| Compound | Space group | Functional | Result |
|---|---|---|---|
| Hf11Zr4C8 | P3m1 | DFT-r2SCAN | crystal density 10.83 g/cm^3; E$_{hull}$ (compound itself excluded from the hull) 43 meV/atom; atomization energy per atom 7.48 eV/atom; total DOS at the Fermi energy 0.46 per eV per atom |
| Th2FeB10 | Pbam | DFT-r2SCAN | crystal density 7.90 g/cm^3; E$_{hull}$ (compound itself excluded from the hull) -57 meV/atom; atomization energy per atom 6.63 eV/atom; total DOS at the Fermi energy 0.22 per eV per atom |
| RuC | F-43m | DFT-PBEsol | crystal density 8.20 g/cm^3; E$_{hull}$ (compound itself excluded from the hull) 449 meV/atom |
| Rh$_{3}$Co$_{2}$Fe$_{3}$ | R$\bar{3}$m | DFT-r2SCAN | crystal density 9.60 g/cm^3; E$_{hull}$ (compound itself excluded from the hull) 29 meV/atom; atomization energy per atom 5.12 eV/atom; total DOS at the Fermi energy 0.55 per eV per atom |
| LaSr$_{2}$O$_{3}$ | P$\bar{3}$m1 | r²SCAN+rVV10 | crystal density 5.93 g/cm^3; E$_{hull}$ (compound itself excluded from the hull) 45 meV/atom; atomization energy per atom 5.81 eV/atom; total DOS at the Fermi energy 0.22 per eV per atom |
| GaLaBaO$_{4}$ | P2$_{1}$2$_{1}$2$_{1}$ | DFT-r2SCAN | crystal density 6.33 g/cm^3; E$_{hull}$ (compound itself excluded from the hull) -19 meV/atom; atomization energy per atom 5.87 eV/atom |
| CdAu2SnO4 | P2/m | r²SCAN+rVV10 | crystal density 9.76 g/cm^3; E$_{hull}$ (compound itself excluded from the hull) 98 meV/atom; atomization energy per atom 4.02 eV/atom |
| IrTbGe | Pnma | DFT-r2SCAN | crystal density 12.51 g/cm^3; E$_{hull}$ (compound itself excluded from the hull) -31 meV/atom; total DOS at the Fermi energy 0.33 per eV per atom |
| Be$_{2}$N | R$\bar{3}$m | r²SCAN+D3 | crystal density 2.17 g/cm^3; E$_{hull}$ (compound itself excluded from the hull) 558 meV/atom; total DOS at the Fermi energy 0.21 per eV per atom |
| foordite Nb$_{2}$SnO$_{6}$ | - | DFT-r2SCAN | crystal density 5.67 g/cm^3; E$_{hull}$ (compound itself excluded from the hull) -29 meV/atom; atomization energy per atom 6.27 eV/atom |
| AlTaB$_{4}$ | P6/mmm | DFT-r2SCAN | crystal density 7.91 g/cm^3; E$_{hull}$ (compound itself excluded from the hull) 45 meV/atom; atomization energy per atom 6.41 eV/atom; total DOS at the Fermi energy 0.11 per eV per atom |
| Al$_{3}$Hf$_{4}$SiC$_{7}$ | P3m1 | DFT-r2SCAN | crystal density 8.53 g/cm^3; E$_{hull}$ (compound itself excluded from the hull) 41 meV/atom; atomization energy per atom 6.95 eV/atom; total DOS at the Fermi energy 0.06 per eV per atom |